Computed values

| formula | symmetry | system | method | d(Mo–Mo) (most elongated Mo–Mo bond, shear strain γ = 0%) [Å] | d(Mo–Mo) (most elongated Mo–Mo bond, shear strain γ = 1.4%) [Å] | d(Mo–Mo) (most elongated Mo–Mo bond, shear strain γ = 3.5%) [Å] | d(Mo–Mo) (most elongated Mo–Mo bond, shear strain γ = 7%) [Å] | d(Mo–Mo) (most elongated Mo–Mo bond, shear strain γ = 10.5%) [Å] | d(Mo–Mo) (most elongated Mo–Mo bond, shear strain γ = 14%) [Å] |
|---|---|---|---|---|---|---|---|---|---|
| Mo | Im-3m | (110)[1-11] shear loading, all other σ_ij = 0 | r²SCAN | 2.729 | 2.744 | 2.767 | 2.811 | 2.859 | 2.910 |